compound; space group; case; method; remark; result
TaN; -; film, in (11-20) orientation,, t ≈ 7 Å, outermost Ta atoms replaced with Nb; LDA; -; density of states within about 0.2 eV of the Fermi level 0.541 states/eV per atom
HfSeTe; P-3m1; -; r2SCAN; -; density of states within about 0.2 eV of the Fermi level 0.127 states/eV per atom
MoGeSi (110) surface; I4mm; 6.9 Å slab; r2SCAN; -; density of states within about 0.2 eV of the Fermi level 0.664 states/eV per atom
Zr2AlN; P63/mmc; (10-10) surface, 5.6 Å film; PBEsol; -; density of states within about 0.2 eV of the Fermi level 0.738 states/eV per atom
C49 TiSi2 (100) surface; Cmcm; 8.9 Å slab; RPBE; -; density of states within about 0.2 eV of the Fermi level 0.583 states/eV per atom
VNbO4; Imm2; (100) surface, 8.0 Å film; PBE; doubtful; "density of states within about 0.2 eV of the Fermi level 0.200 states/eV per atom; spin polarisation near the Fermi level 99.99 %"
TiW5; Cmmm; -; PBEsol; -; density of states within about 0.2 eV of the Fermi level 0.484 states/eV per atom
InBi (001) surface; P4/nmm; 14.7 Å slab; PBE; doubtful; density of states within about 0.2 eV of the Fermi level 0.340 states/eV per atom
MnFeNi2; I-4m2; -; PBE; -; "density of states within about 0.2 eV of the Fermi level 0.756 states/eV per atom; mean Fermi velocity 2.911 10⁵ m/s; spin polarisation near the Fermi level -33.52 %; largest spin moment on one atom 3.254 μB"
CuO; P4_2/mmc; -; r2SCAN+D3(BJ); -; "density of states within about 0.2 eV of the Fermi level 0.547 states/eV per atom; mean Fermi velocity 2.997 10⁵ m/s"
PdAuSn8 (010) surface; C222; 11.6 Å slab; PBEsol; doubtful; density of states within about 0.2 eV of the Fermi level 0.452 states/eV per atom
NiAs-type CrSb; P63/mmc; (10-10) surface, 10.4 Å film; r2SCAN; -; "density of states within about 0.2 eV of the Fermi level 0.337 states/eV per atom; largest spin moment on one atom 3.338 μB"
Ti4CN3 (110) surface; P4/mmm; 6.3 Å slab; WC; -; density of states within about 0.2 eV of the Fermi level 0.333 states/eV per atom
Zr2Si (101) surface; I4/mcm; 8.2 Å slab; LDA; -; density of states within about 0.2 eV of the Fermi level 0.901 states/eV per atom
TiMoC; P3m1; -; PBE; -; "density of states within about 0.2 eV of the Fermi level 0.625 states/eV per atom; mean Fermi velocity 1.983 10⁵ m/s"
FeSb2 (001) surface; Pnnm; 6.2 Å slab; PBEsol; doubtful; density of states within about 0.2 eV of the Fermi level 0.925 states/eV per atom